First-principles data

[hybrid DFT (HSE06)] In₂AsSb (P-4m2), neutral missing antimony atom, 32-atom simulation cell: net spin moment of the cell = 1 μB, largest spin moment on one atom = 0.043 μB
[PBE+D3(BJ)] ε-InSe, neutral selenium-on-indium antisite defect (site 2 of 2), +2% biaxial strain in the (0001) plane, 32-atom supercell (remark: doubtful: the moment doesn't fit the electron count, so bands are partly filled on this k-mesh): net spin moment of the cell = 0.652 μB, largest spin moment on one atom = 0.162 μB
[DFT (r2SCAN)] Sc₂InGaO₆ (R3), substitutional cadmium impurity at the gallium site, 1 of 4 replaced: net spin moment of the cell = 1 μB, largest spin moment on one atom = 0.120 μB
[DFT-PBE] Hf2ZrS6 (P-3m1), As substituting for S (site 1 of 3), 1 in 24 (remark: doubtful: the moment doesn't fit the electron count, so bands are partly filled on this k-mesh): net spin moment of the cell = 0.750 μB, largest spin moment on one atom = 0.183 μB
[DFT (LDA)] In₃GaAs₄ (R3m), substitutional mercury impurity at the indium site (site 3 of 3), 1 of 12 replaced (remark: doubtful): net spin moment of the cell = 0.003 μB, largest spin moment on one atom = 0.000 μB
[DFT (r2SCAN)] InAl3Ga2N6 (Cm), Pb substituting for In, 1 in 4: net spin moment of the cell = 1 μB, largest spin moment on one atom = 0.196 μB
[DFT-PBEsol] KRbH₂ (P4/mmm), substitutional oxygen impurity at the hydrogen site, x_O = 5% (remark: doubtful: the moment doesn't fit the electron count, so bands are partly filled on this k-mesh): net spin moment of the cell = 0.555 μB, largest spin moment on one atom = 0.135 μB
[DFT-PBEsol] Mg₂SnGeO₆ (R3), neutral missing magnesium atom (site 1 of 2), 40-atom simulation cell: net spin moment of the cell = 2 μB, largest spin moment on one atom = 0.268 μB
[optB88-vdW] CaF₂ (Fm-3m), neutral missing fluorine atom, 24-atom simulation cell: net spin moment of the cell = 1 μB, largest spin moment on one atom = 0.147 μB
[WC] Al₅PAs₄ (R3m), substitutional sulfur impurity at the phosphorus site, 1 of 4 replaced (remark: doubtful): net spin moment of the cell = 0.246 μB, largest spin moment on one atom = 0.030 μB
[DFT-PBE] Co₄Al₃Fe (Im-3m), neutral missing cobalt atom, 32-atom simulation cell: net spin moment of the cell = 17.09 μB, largest spin moment on one atom = 2.650 μB
[DFT (LDA)] AlN, neutral interstitial hydrogen, 48-atom simulation cell: net spin moment of the cell = 1 μB, largest spin moment on one atom = 0.401 μB
[DFT-PBE] Zn2SnGeN4 (Pc), C substituting for N (site 3 of 4), 12.5% C (remark: doubtful: the moment doesn't fit the electron count, so bands are partly filled on this k-mesh): net spin moment of the cell = 0.810 μB, largest spin moment on one atom = 0.207 μB
[DFT-PBE] SiO₂ (P6₃22), neutral interstitial copper, 36-atom simulation cell: net spin moment of the cell = 1 μB, largest spin moment on one atom = 0.421 μB
[LAK] SnGeS₄, neutral missing germanium atom in a sheet, 24-atom simulation cell: net spin moment of the cell = 2 μB, largest spin moment on one atom = 0.421 μB
[PBE0] MgY₂Te₄ (P-6m2), neutral missing yttrium atom, 28-atom simulation cell (remark: doubtful): net spin moment of the cell = 3 μB
[DFT-PBE] α-BiB₃O₆ (C2), neutral interstitial fluorine, 30-atom simulation cell (remark: doubtful: the moment doesn't fit the electron count, so bands are partly filled on this k-mesh): net spin moment of the cell = 0.556 μB, largest spin moment on one atom = 0.177 μB
[SCAN] WMoSe₃Te (P3m1), neutral selenium-on-tungsten antisite defect (next to 6 Se), 36-atom simulation cell (remark: doubtful): net spin moment of the cell = 0.122 μB, largest spin moment on one atom = 0.060 μB
[DFT-PBEsol] InGaS₃ (R32), substitutional arsenic impurity at the sulfur site (site 1 of 2), 1 of 18 replaced (remark: doubtful: the moment doesn't fit the electron count, so bands are partly filled on this k-mesh): net spin moment of the cell = 1.125 μB, largest spin moment on one atom = 0.233 μB
[HSE03] Ba2ZrTiO6 (P4mm), F substituting for O (next to 1 Ti), 1 in 24 (remark: doubtful): net spin moment of the cell = 0.250 μB, largest spin moment on one atom = 0.087 μB
[PBE+D3(BJ)] BiSb₃Te₆ (Cm), substitutional titanium impurity at the antimony site (site 2 of 3), 1 of 9 replaced: net spin moment of the cell = 0.999 μB, largest spin moment on one atom = 0.787 μB
[DFT-PBE] SnSi₄C₅ (I-4m2), neutral missing carbon atom (site 1 of 3), 50-atom simulation cell: net spin moment of the cell = 2 μB, largest spin moment on one atom = 0.066 μB
[DFT (r2SCAN)] InAl₃P₂As₂ (Pm), substitutional tin impurity at the phosphorus site (next to 3 Al and 1 In), at +2.4% equibiaxial strain parallel to the (001) plane ({0001} in the hexagonal setting), 1 of every 8 replaced (remark: doubtful): net spin moment of the cell = 1 μB
[DFT (LDA)] Pb2CO3Br2 (P4/mbm), Se substituting for Br (13-fold site), 1 in 8 (remark: doubtful): net spin moment of the cell = 0.939 μB